r²SCAN+U predicts that LiWOF4 (P4/n) (remark: the magnetic order is undecided) has a net moment of 0.00 μB/atom.

r²SCAN gives hexagonal LaZn₂ intermetallic (P6₃/mmc) a shear modulus of 31 GPa and a Young's modulus of 79 GPa.

GGA-PBEsol predicts that tetragonal Rh₅SnSi₂ (rhodium tin silicide) (I4/mcm) has a net moment of 0.00 μB/atom.

r²SCAN gives the (10-17) surface of ScInTeSe (R3m) a surface energy of 0.26 J/m2.

r²SCAN+rVV10 gives the (023) surface of PbHfS3 (Cmcm) (remark: perhaps lowered by a distortion) a surface energy of 0.56 J/m2.

r²SCAN+rVV10 predicts that cubic thallium monotelluride (Fm3̄m) has a plasma frequency along a of 6.42 eV, a plasma frequency along b of 6.42 eV, a plasma frequency along c of 6.42 eV and a highest plasma frequency of any direction of 6.42 eV.

r²SCAN predicts that orthorhombic Pd₈Ge (palladium germanide) (Cmmm) has a net moment of 0.00 μB/atom.

r²SCAN gives stalderite (TlCuZn₂As₂S₆) (temperature: 300) a lattice thermal conductivity in its best direction at 300 K by the Boltzmann equation in r2SCAN of 0.58 W/(m K), a mean lattice thermal conductivity with one isotope of each element at 300 K by the Boltzmann equation in r2SCAN of 0.52 W/(m K), a share of the heat-carrying phonons' scattering that is by four-phonon collisions at 300 K by the Boltzmann equation in r2SCAN of 20.2 %, a free path beyond which half of the heat is carried at 300 K by the Boltzmann equation in r2SCAN of 2.9 nm, a lattice thermal conductivity along a at 300 K by the Boltzmann equation in r2SCAN of 0.48 W/(m K) and a lattice thermal conductivity along b at 300 K by the Boltzmann equation in r2SCAN of 0.48 W/(m K).